According to rev-vdW-DF2, EtCp/CoAl(110) (Al/Co-terminated) (periodic surface cell of 0.91 square nanometres) has an electron work function at a surface coverage of 1.1 nm⁻² of 4.20 eV, an average Bader charge per adsorbate at a coverage of 1.1 nm⁻² of -0.72 e, an electron work function at a surface coverage of 2.2 nm⁻² of 3.83 eV, an average Bader charge per adsorbate at a coverage of 2.2 nm⁻² of -0.94 e, an electron work function at a surface coverage of 4.4 nm⁻² of 3.64 eV and an average Bader charge per adsorbate at a coverage of 4.4 nm⁻² of -0.79 e.
According to rev-vdW-DF2, NiSi(111) (Ni/Si termination) with a cyclopentadienyl adlayer (periodic surface cell of 1.54 square nanometres) has an electron work function at a surface coverage of 2.6 nm⁻² of 3.59 eV and an average Bader charge per adsorbate at a coverage of 2.6 nm⁻² of -1.79 e.
According to r2SCAN+rVV10, pseudomorphic Os on Mo(100) (1 monolayer) (remark: the slab's magnetism may be an artefact) has an electronic work function (EWF) of 4.63 eV, a minimum interatomic distance between the first monolayer and substrate Mo of 2.54 Å, a first-layer Bader charge per atom of -0.72 e, a surface-layer spin moment per atom, magnitude, from Hirshfeld analysis of 0.01 Bohr magnetons and a surface d-band center vs. E_F, top layer of -1.62 eV.
At the rev-vdW-DF2 level, IrSi(011) (Si termination, axes b < a < c) with a SiF adlayer (periodic surface cell of 1.57 square nanometres) shows an electron work function at a surface coverage of 0.6 nm⁻² of 5.06 eV, an average Bader charge per adsorbate at a coverage of 0.6 nm⁻² of 0.65 e, an electron work function at a surface coverage of 2.5 nm⁻² of 5.26 eV, an average Bader charge per adsorbate at a coverage of 2.5 nm⁻² of 0.61 e, an electron work function at a surface coverage of 5.1 nm⁻² of 5.47 eV and an average Bader charge per adsorbate at a coverage of 5.1 nm⁻² of 0.57 e.
According to rev-vdW-DF2, an adlayer of CuCp on Cu(111) (1.41 nm² cell) has an electron work function at a surface coverage of 2.8 nm⁻² of 4.46 eV, an average Bader charge per adsorbate at a coverage of 2.8 nm⁻² of -0.11 e, an electron work function at a surface coverage of 3.5 nm⁻² of 4.57 eV, an average Bader charge per adsorbate at a coverage of 3.5 nm⁻² of -0.09 e, an electron work function at a surface coverage of 5.0 nm⁻² of 4.76 eV and an average Bader charge per adsorbate at a coverage of 5.0 nm⁻² of -0.07 e.
According to r2SCAN+rVV10, a pseudomorphic Os film on Ta(110) (2 ML film) has an electronic work function (EWF) of 5.04 eV, a minimum interatomic distance between the first monolayer and substrate Ta of 2.67 Å, a first-layer Bader charge per atom of -0.40 e, a surface-layer spin moment per atom, magnitude, from Hirshfeld analysis of 0.00 Bohr magnetons and a surface d-band center vs. E_F, top layer of -1.53 eV.
According to r2SCAN+rVV10, single rhenium atom on free-standing graphene with a divacancy whose 4 rim carbons each carry one H (relaxed adsorbed position, 74 atoms per periodic cell of the sheet) has a work function on the adatom side of the sheet of 4.26 eV.
At the rev-vdW-DF2 level, an adlayer of Cp on Si-terminated TaSi2(10-12) (2.04 nm² cell) (remark: a forced packing, past saturation) shows an electron work function at a surface coverage of 5.9 nm⁻² of 3.96 eV and an average Bader charge per adsorbate at a coverage of 5.9 nm⁻² of -0.69 e.
According to PBEsol on rescaled r2SCAN geometries, a freestanding 0.59-nm-diameter nanowire oriented along the [100] direction of TiSi in Pnma (Ti6Si6 per period, 12 atoms in total) (remark: this method missed its lab check on elements' work functions; partly reconstructed from the ideal cut; counted from a Fermi level inside its gap) has a workfunction ϕ of 3.77 eV.
At the r2SCAN+rVV10 level, pseudomorphic Ag on 1L-MoS2 (3 ML film) shows an electronic work function (EWF) of 3.89 eV, a minimum interatomic distance between the first monolayer and substrate S of 2.53 Å, a first-layer Bader charge per atom of 0.07 e, a surface-layer spin moment per atom, magnitude, from Hirshfeld analysis of 0.00 Bohr magnetons and a surface d-band center vs. E_F, top layer of -4.30 eV.
At the rev-vdW-DF2//r2SCAN+rVV10 level, Al(110) slab, initially bare, with N surface coverage of 13.3 atoms per square nanometre (in-plane supercell area: 0.90 nm2) (remark: a rebuilt layer, which a real surface needn't reach; r2SCAN+rVV10 missed its lab check on level shifts) shows an electronic work function of 3.49 eV and a work function change upon surface modification of -0.77 eV.
At the rev-vdW-DF2//r2SCAN+rVV10 level, Ir(111) slab, initially bare, with F surface coverage of 15.7 atoms per square nanometre (in-plane supercell area: 0.76 nm2) (remark: r2SCAN+rVV10 missed its lab check on level shifts) shows an electronic work function of 8.67 eV and a work function change upon surface modification of 2.91 eV.
According to rev-vdW-DF2, an adlayer of P(CH3)3 on Al-terminated θ-CuAl2(001) (1.46 nm² cell) has an electron work function at a surface coverage of 2.7 nm⁻² of 2.05 eV and an average Bader charge per adsorbate at a coverage of 2.7 nm⁻² of -0.18 e.
At the RPBE//r2SCAN+rVV10 level, initially bare TiN(100), after replacing 11.2 N per nm² by 2 O each (0.71 nm² cell) (remark: a rebuilt layer, which a real surface needn't reach) shows an electronic work function of 3.54 eV and a work function change upon surface modification of 0.91 eV.
According to PBEsol on rescaled r2SCAN geometries, a freestanding 0.24-nm-thick (111)-oriented thin film of Ag in Fm-3m (thickness of 1 atomic plane) (remark: this method missed its lab check on elements' work functions) has a workfunction ϕ of 4.82 eV.
According to r2SCAN+rVV10, one Hf atom on free-standing graphene with a four-atom hole (one C and its three neighbours) (where it lands, in a periodic sheet of 68 atoms) has a work function on the adatom side of the sheet of 4.24 eV.
At the r2SCAN+rVV10 level, an inhibitor layer of 3-hexyne (bound by hexyne → C6H9* + H*) on clean (001) surface of C54-type TiSi2 (1.57 nm² periodic slab, molecular surface concentration 0.6 nm⁻²) (remark: the slab has a lower form) shows a vacuum level relative to the Fermi level, E_vac − E_F of 3.57 eV.
According to r²SCAN, a freestanding 1.73-nm-diameter nanowire oriented along the [100] direction of Al3Sc in Pm-3m (Al42Sc14 per period, 56 atoms in total) (remark: this method missed its lab check on elements' work functions) has a workfunction ϕ of 3.78 eV.
At the rev-vdW-DF2 level, single Zn atom on freestanding pristine monolayer NbS2 in the 1H phase (relaxed adsorbed position, 48 atoms per periodic cell of the sheet) shows a work function on the adatom side of the sheet of 5.65 eV.
According to rev-vdW-DF2, an overlayer of CH on Si-terminated Mo3Si(110) (periodic surface cell of 1.35 square nanometres) has an electron work function at a surface coverage of 8.9 nm⁻² of 4.17 eV, an average Bader charge per adsorbate at a coverage of 8.9 nm⁻² of -1.27 e, an electron work function at a surface coverage of 11.8 nm⁻² of 4.20 eV and an average Bader charge per adsorbate at a coverage of 11.8 nm⁻² of -1.26 e.
According to rev-vdW-DF2, an adlayer of AlCl on Ru(0001) (1.02 nm² cell) (remark: lies above a mixture of thinner and denser layers in rev-vdW-DF2) has an electron work function at a surface coverage of 2.9 nm⁻² of 6.03 eV, an average Bader charge per adsorbate at a coverage of 2.9 nm⁻² of 0.99 e, an electron work function at a surface coverage of 3.9 nm⁻² of 5.18 eV, an average Bader charge per adsorbate at a coverage of 3.9 nm⁻² of 0.97 e, an electron work function at a surface coverage of 5.9 nm⁻² of 5.54 eV and an average Bader charge per adsorbate at a coverage of 5.9 nm⁻² of 0.99 e.
At the rev-vdW-DF2 level, an adlayer of CH3O on Mo(111) (1.2 nm² cell) (remark: the surface itself rearranges) shows an electron work function at a surface coverage of 11.6 nm⁻² of 3.03 eV, an average Bader charge per adsorbate at a coverage of 11.6 nm⁻² of -0.59 e, an electron work function at a surface coverage of 13.3 nm⁻² of 3.25 eV and an average Bader charge per adsorbate at a coverage of 13.3 nm⁻² of -0.60 e.
At the rev-vdW-DF2 level, atomic W adlayer on Si-terminated tetragonal WSi2(112) (periodic surface cell of 1.24 square nanometres) (remark: the surface itself rearranges; at best metastable in rev-vdW-DF2; lies above a mixture of thinner and denser layers in rev-vdW-DF2; may be far too high, as forms that rebuild the surface were set aside) shows an electron work function at a surface coverage of 8.0 nm⁻² of 4.74 eV, an average Bader charge per adsorbate at a coverage of 8.0 nm⁻² of 0.12 e, an electron work function at a surface coverage of 12.9 nm⁻² of 4.57 eV, an average Bader charge per adsorbate at a coverage of 12.9 nm⁻² of 0.05 e, an electron work function at a surface coverage of 14.5 nm⁻² of 4.59 eV and an average Bader charge per adsorbate at a coverage of 14.5 nm⁻² of 0.04 e.
According to rev-vdW-DF2, an adlayer of atomic F on Hf/N-terminated HfN(100) (1.03 nm² cell) (remark: the surface itself rearranges; the program warned about an electronic state) has an electron work function at a surface coverage of 13.6 nm⁻² of 6.62 eV, an average Bader charge per adsorbate at a coverage of 13.6 nm⁻² of -0.68 e, an electron work function at a surface coverage of 15.6 nm⁻² of 6.49 eV and an average Bader charge per adsorbate at a coverage of 15.6 nm⁻² of -0.68 e.